First-principles data

Task: estimate the r2SCAN result for Sc7Sn3C2 (Cmmm).
Answer: permittivity at 633 nm (ε1) 8.3 and permittivity at 633 nm (ε2) 18

Q: What does r2SCAN give for Ag12 Ba1 (I4/mmm, No. 139)?
A: The permittivity at 633 nm (ε1) is -17 and the permittivity at 633 nm (ε2) is 7.7.

Task: estimate the r2SCAN result for Ag4 Sc2 Zn5 (Fmmm, No. 69).
Answer: permittivity at 633 nm (ε1) -9.3 and permittivity at 633 nm (ε2) 15

Q: What does r2SCAN give for NbMn2Pt (P4/mmm)?
A: The permittivity at 633 nm (ε1) is 6.4 and the permittivity at 633 nm (ε2) is 29.

Task: estimate the r2SCAN result for Ru4PdAl5 (P4/mmm).
Answer: permittivity at 633 nm (ε1) -1.7 and permittivity at 633 nm (ε2) 7.2

Task: estimate the r2SCAN result for Ba1 Pd2 Zn9 (I41/amd, No. 141).
Answer: permittivity at 633 nm (ε1) -14 and permittivity at 633 nm (ε2) 19

Q: What does r2SCAN give for Ba2 Mg2 Zn3 (C2/m, No. 12)?
A: The permittivity at 633 nm (ε1) is -8.4 and the permittivity at 633 nm (ε2) is 18.

Task: estimate the r2SCAN result for LaCu2Zn2 (I4/mmm).
Answer: permittivity at 633 nm (ε1) -10 and permittivity at 633 nm (ε2) 9.5